Task: estimate the r2SCAN meta-GGA result for rhombohedral ZnAlSbTe (space group R3m) (temperature: 900, carriers: electrons, doping: 19).
Answer: 1/τ_POP (electrons, pure crystal, 900 K) 59.7 per ps, conduction-band deformation potential 4.3 eV, ε∞ (AMSET input) 9.1, static dielectric constant εs (AMSET input) 11.2, polar phonon effective energy ħω_eff 28 meV and longitudinal modulus CL as entered in AMSET 90 GPa

Task: estimate the r2SCAN meta-GGA result for orthorhombic MgCd2Se3 (space group Cmc2_1).
Answer: compression modulus 51 GPa

Q: What does Boltzmann equation in PET-MAD, on a structure that the potential relaxed and DFT didn't, with S's mass set to 74.9 give for cubic ZnS (space group F-43m) (temperature: 300, mass of: S, mass: 74.9)?
A: The MLIP-BTE ⟨κl⟩ at 300 K with one element assigned a different mass is 25.92 W/(m·K), the largest principal value of the MLIP-BTE lattice thermal conductivity tensor at 300 K after mass substitution on one element is 25.92 W/(m·K), the phonon thermal conductivity κph in the lowest-κ direction at 300 K, from the Boltzmann equation with an ML potential and a modified mass for one element is 25.92 W/(m·K), the lattice thermal conductivity anisotropy ratio κ_max/κ_min at 300 K (BTE, machine-learned potential, one element's mass changed) is 1.00, the average isotopically pure lattice thermal conductivity at 300 K (BTE, machine-learning potential, atomic mass of one element changed) is 27.61 W/(m·K) and the mean relative phonon linewidth at 300 K (BTE, machine-learning potential, one element's mass changed) is 0.75 %.

Task: estimate the DFT (PBEsol) result for ScNi2Al (space group Fm-3m) (wavelength: 633, thickness: 10).
Answer: average C_abs/V of a small sphere in water (λ = 400–700 nm) 18.4 μm² per μm³, average C_abs/V of a small sphere in water (λ = 700–1350 nm) 8.8 μm² per μm³ and avg. imaginary dielectric constant from band-to-band transitions (800–2500 nm) 29.6

Q: What does G0W0@r2SCAN give for monoclinic CuSn2As3 (space group Cc)?
A: The hot-electron inelastic mean free path at 5 eV calculated with G0W0 is 1.4 nm, the hot-hole lifetime at 2 eV (G0W0) is 14.9 fs and the hole IMFP at 2 eV (G0W0) is 3.0 nm.

Task: estimate the r2SCAN meta-GGA result for tetragonal HfVSi(112) (space group P4/nmm).
Answer: E_vac − EF 3.97 eV

Task: estimate the G0W0@r2SCAN result for C14 MgIr2.
Answer: hot-electron lifetime at 2 eV (G0W0) 6.4 fs, hot-electron inelastic mean free path at 2 eV calculated with G0W0 2.5 nm, hot-electron inelastic mean free path at 5 eV calculated with G0W0 1.3 nm, hot-hole lifetime at 2 eV (G0W0) 3.2 fs and hole IMFP at 2 eV (G0W0) 1.5 nm

Task: estimate the r2SCAN meta-GGA result for orthorhombic YCu4Si2 (space group Cmmm).
Answer: magnetic moment 0.00 Bohr magnetons per atom